DFT results

| formula | symmetry | method | remark | theoretical exciton binding energy included in the optical gap [eV] |
|---|---|---|---|---|
| ilmenite-type TiSnO3 | - | the Wannier-Mott model (on r²SCAN's masses and permittivity) | by the Wannier-Mott model | 0.17 |
| Cd2Zn2(SH)S3Br | P2_1/m | the Wannier-Mott model (on r²SCAN's masses and permittivity) | by the Wannier-Mott model | 0.11 |
| CsYCdSe3 | Cmcm | the Wannier-Mott model (on r²SCAN's masses and permittivity) | by the Wannier-Mott model | 0.11 |
| TlIn5GaO9F3 | P1 | the Wannier-Mott model (on r²SCAN's masses and permittivity) | by the Wannier-Mott model | 0.16 |
| CsTmCdTe3 | Cmcm | the Wannier-Mott model (on r²SCAN's masses and permittivity) | by the Wannier-Mott model; 4f levels left out | 0.09 |
| ordered AlSb0.75As0.25 | P-43m | the Wannier-Mott model (on r²SCAN's masses and permittivity) | by the Wannier-Mott model | 0.01 |
| chalcopyrite ZnSiP2 | I-42d | the Wannier-Mott model (on r²SCAN's masses and permittivity) | by the Wannier-Mott model | 0.02 |
| SiC | I4cm | the Wannier-Mott model (on r²SCAN's masses and permittivity) | by the Wannier-Mott model | 0.08 |
| MgZn5O6 | C2 | the Wannier-Mott model (on r²SCAN's masses and permittivity) | by the Wannier-Mott model | 0.14 |
| ScSnS2Br | Pnma | the Wannier-Mott model (on r²SCAN's masses and permittivity) | by the Wannier-Mott model | 0.16 |
| InAl2As3 | Cc | the Wannier-Mott model (on r²SCAN's masses and permittivity) | by the Wannier-Mott model | 0.01 |